Simulation summary

When the (010) surface plane of Ba<sub>2</sub>La<sub>7</sub>In<sub>3</sub>N<sub>3</sub> (Cmmm) is calculated with DFT-PBE, the WF is 2.1 eV.
When the (110) surface plane of LuPt (Pm-3m) is calculated with DFT-PBE, the WF is 3.5 eV.
We ran DFT (r2SCAN) on the (0001) surface plane of Hf<sub>2</sub>Pb<sub>2</sub>B (P-3m1) and found that its WF is 4.9 eV.
We ran DFT (r2SCAN) on the (001) surface plane of Ba<sub>2</sub>Pt<sub>2</sub>H (Pmmn) and found that its WF is 1.9 eV.
When the (010) surface plane of LiRaPt<sub>2</sub>Al<sub>2</sub> (Cmmm) is calculated with r²SCAN+rVV10, the WF is 2.0 eV.
We ran DFT (r2SCAN) on the (211) surface of L12 Pt3Ga (Pm-3m) and found that its WF is 5.0 eV.
We ran DFT (r2SCAN) on the (100) surface plane of BaAuGa (P2<sub>1</sub>3) and found that its WF is 2.8 eV.
We ran DFT (r2SCAN) on the (116) surface plane of Rh2TbSi2 (I4/mmm) and found that its WF is 4.0 eV.
We ran DFT (r2SCAN) on the (010) surface of epsilon-Ag3Sn (Pmmn) and found that its WF is 4.5 eV.
When the (110) surface plane of Heusler Au<sub>2</sub>ZrIn is calculated with r²SCAN+rVV10, the WF is 4.6 eV.
When the (110) surface plane of AuBe (Pm-3m) is calculated with DFT (r2SCAN), the WF is 5.1 eV.
When the (211) surface plane of SrPd<sub>3</sub> (Pm-3m) is calculated with DFT (r2SCAN), the WF is 3.2 eV.
We ran DFT (r2SCAN) on the (01-12) surface of YAl2Si2 (P-3m1) and found that its WF is 4.3 eV.
We ran r²SCAN+rVV10 on the (110) surface plane of tetragonal YbC<sub>2</sub> and found that its WF is 3.1 eV.
When the (100) surface plane of IrGa (P2<sub>1</sub>3) is calculated with DFT (r2SCAN), the WF is 4.9 eV.
We ran r²SCAN+rVV10 on the (100) surface plane of KPd<sub>3</sub>Si (Pm-3m) and found that its WF is 2.9 eV.